First-principles data

Q: What does LAK on r²SCAN geometries give for a Zn atom (bonded to 3 O at 1.85 to 2.01 Å) in InGaZnO₄ (amorphous, quench rate = 270 K/ps) (defect-free, quenched sample 1) (remark: such values missed their lab check; a learned potential made the glass)?
A: The ⁶⁷Zn quadrupole coupling constant (C_Q) is 51.0 MHz.